Computed values

GGA-PBEsol gives the (100) face of BiFeI (#31) (film thickness 3.7 Å) a density of states within about 0.2 eV of the Fermi level of 0.980 states/eV per atom, a spin polarisation near the Fermi level of -64.62 % and a largest spin moment on one atom of 2.187 μB.
GGA-PBE predicts that the neutral V<sub>Ge</sub> defect (next to 3 Co and 6 Ti) in Co<sub>3</sub>Ge<sub>2</sub>SiTi<sub>3</sub> (#143) (27-atom supercell, elemental reference states) (remark: doubtful: it includes the strain energy of another functional's geometry) has a defect formation energy of 2.5 eV.
PET-MAD-S 1.6 (machine-learned potential) predicts that the (010) face of Si<sub>2</sub>TiZr (#11) (film thickness 3.7 Å) has a surface energy of 1.9 J/m².
Measurements on bulk CdTe (zincblende, F-43m) find a band gap of 1.43 eV (298 K). HSE06@PBE gives the (110) face of zinc-blende CdTe (film thickness 11.4 Å) a calculated smallest direct gap of 2.042 eV.
GGA-PBE gives the Al<sub>Ge</sub> defect in briartite (Cu<sub>2</sub>FeGeS<sub>4</sub>) (substitution level 1/4) (remark: not the ground state) a lattice constant a of 5.326 Å, a lattice constant c of 10.57 Å, a mean distance from the doped site to its 4 nearest neighbours of 2.283 Å and a change in volume per atom of -0.203 %.
LDA predicts that the neutral Sn<sub>Ge</sub> defect (site 1 of 7) in Ge<sub>7</sub>Sn (#25) (supercell of 32 atoms, under tin-rich conditions) (remark: doubtful: it includes the strain energy of another functional's geometry) has a defect formation energy of 0.0 eV.
SevenNet-0 (machine-learned potential) predicts that the (10-10) face of 2H-CuGaO<sub>2</sub> (#194) (film thickness 13.1 Å) has a surface energy of 0.6 J/m².
r²SCAN+D3(BJ) gives a freestanding sheet of S<sub>3</sub>SeSn<sub>2</sub> (#12) (2-layer stack) an ionization potential of 6.6 eV.